At the DFT-r2SCAN level, Zr<sub>Ca</sub> in CaCu<sub>2</sub>O<sub>3</sub> in Pmmn (1 in 8) shows a DOS within ~0.4 eV of E<sub>F</sub> of 0.301 states/eV per atom.
At the DFT-r2SCAN level, neutral Sb<sub>Ca</sub> in Ca<sub>2</sub>Pd<sub>4</sub>InSb<sub>3</sub> in P-4m2 (30-atom cell) shows a DOS within ~0.4 eV of E<sub>F</sub> of 0.437 states/eV per atom.
According to DFT-PBEsol, neutral Sn<sub>Ti</sub> in WTi<sub>2</sub>SnS<sub>8</sub> in C2/m (36-atom cell) has a DOS within ~0.4 eV of E<sub>F</sub> of 0.353 states/eV per atom.
According to DFT-PBEsol, Fe<sub>Cu</sub> in Ba<sub>3</sub>Au<sub>4</sub>Cu<sub>2</sub> in C2/m (1 in 6) has a DOS within ~0.4 eV of E<sub>F</sub> of 0.523 states/eV per atom, a spin polarisation near the Fermi level of -25.05 %, a total spin magnetic moment of the cell of 2.299 Bohr magnetons and a maximum local spin moment of 2.780 Bohr magnetons.